Simulation summary

compound  symmetry  method  result
AgRu2MgY4  R-3m, No. 166  DFT (r2SCAN)  mean imaginary part of the interband dielectric function from 800 to 2500 nm 27
Mo5V4Zr  P4/mmm, No. 123  DFT (r2SCAN)  DOS(EF) 0.86 per eV per atom
Mg2IrIn3  P63/mmc  DFT (r2SCAN)  spectral reflectance R(λ) at 450 nm 62 %; spectral reflectance R(λ) at 550 nm 58 %; spectral reflectance R(λ) at 633 nm 55 %; spectral reflectance R(λ) at 650 nm 56 %
In2DyTlCl6  R3, No. 146  r2SCAN+rVV10  electron effective mass 1.10 m_0
HfZrGa2  Amm2  DFT (r2SCAN)  elastic stiffness C11 223 GPa; elastic stiffness C12 104 GPa; elastic stiffness C13 50.3 GPa; elastic stiffness C22 181 GPa; elastic stiffness C23 74.6 GPa; elastic stiffness C33 291 GPa
GdLuHg2  P4/mmm  DFT (r2SCAN)  PDOS(EF) of gadolinium 5d orbitals per eV per atom of Gd 1.43; PDOS(EF) of gadolinium 4f orbitals per eV per atom of Gd 0.042; PDOS(EF) of lutetium 5d orbitals per eV per atom of Lu 0.88; PDOS(EF) of lutetium 4f orbitals per eV per atom of Lu 0.001; PDOS(EF) of mercury 5d orbitals per eV per atom of Hg 0.035
LaAgIn2  Cmcm  DFT (r2SCAN)  perceptual lightness L* 81; a* (CIELAB colour) 0.00; b* (CIELAB color) 5; C*ab 5
CaLaCu2Ga2  P-3m1  DFT (r2SCAN)  electric field gradient Vzz at Ga 7.34 ×10²¹ V/m²; EFG asymmetry parameter η at the Ga site 0.00; magnitude of e²qQ/h at the Ga site 30.3 MHz; maximum gallium nuclear quadrupole resonance (NQR) frequency 15.2 MHz
Y4GeTe3  Cmmm, No. 65  r2SCAN+rVV10  E_f -1.54 eV per atom
Au3SrGe  I4mm, No. 107  DFT (r2SCAN)  ħω_p 4.50 eV; Fermi-surface rms average of vF 6.74 ×10⁵ m/s; product of electrical resistivity ρ and carrier mean free path λ 17.3 ×10⁻¹⁶ Ω m²; lowest Drude plasma frequency 4.49 eV; plasma frequency along the direction where it is highest 4.53 eV; resistivity × MFP along the best axis 17.3 ×10⁻¹⁶ Ω m²
FeLa6Te2  P-62m, No. 189  r2SCAN+rVV10  DOS(EF) 0.90 per eV per atom
CaRh4Ga2Si  R-3m  DFT (r2SCAN)  perceptual lightness L* 77; a* (CIELAB colour) 0.00; b* (CIELAB color) 3; C*ab 3
ordered Sr2Sb0.5As0.5  P4/mmm, No. 123  r2SCAN+rVV10  resistivity–mean free path product along the worst axis 29.8 ×10⁻¹⁶ Ω m²
SnY2S  R3m, No. 160  DFT (r2SCAN)  spectral reflectance R(λ) at 450 nm 45 %; spectral reflectance R(λ) at 550 nm 57 %; spectral reflectance R(λ) at 633 nm 56 %; spectral reflectance R(λ) at 650 nm 56 %
GaIr2Fe4Si  P-4m2, No. 115  DFT (r2SCAN)  spectral reflectance R(λ) at 450 nm 45 %; spectral reflectance R(λ) at 550 nm 60 %; spectral reflectance R(λ) at 633 nm 62 %; spectral reflectance R(λ) at 650 nm 61 %
Ba5In2Sn  I4/mcm  DFT (r2SCAN)  closest In–In contact distance 2.82 Å; dNN(Ba–In) 3.68 Å; dNN(Ba–Sn) 3.79 Å
IrRuMg4Ge2  P-6m2, No. 187  DFT (r2SCAN)  mean atomic volume 17.4 Å³ per atom
ruthenium(III) bromide  P63/mcm, No. 193  r2SCAN+rVV10  saturation magnetization 0.032 T; spin polarization at the Fermi level -48 %
BiPt10La  Pmmm, No. 47  DFT (r2SCAN)  theoretical band gap including spin-orbit coupling 0.00 eV
SnSr2SbS5  Cmc21, No. 36  hybrid DFT (HSE06)  theoretical VBM–CBM gap 0.00 eV
Zn5RhNi2Mg2  P4/mbm, No. 127  DFT (r2SCAN)  E_f -0.28 eV per atom
HfScMgS4  Imma, No. 74  DFT (r2SCAN)  electric field gradient Vzz at Mg -0.12 ×10²¹ V/m²; EFG asymmetry parameter η at the Mg site 0.14; magnitude of e²qQ/h at the Mg site 0.572 MHz; maximum magnesium nuclear quadrupole resonance (NQR) frequency 0.171 MHz; electric field gradient Vzz at Sc 0.42 ×10²¹ V/m²; EFG asymmetry parameter η at the Sc site 0.93
NaH2PO2  C2/m  hybrid DFT (HSE06)  theoretical VBM–CBM gap 6.71 eV
PuIBrCl  Imm2  r2SCAN+rVV10  in-plane electron mass 4.2 m_0; conduction-band density-of-states effective mass 9.0 m_0; Nc at 300 K 6.7e+20 cm⁻³; energy difference from the first conduction band to the next with the same spin 0.01 eV; energy of the opposite-spin conduction band minimum above the CBM 1.67 eV; hole effective mass 10 m_0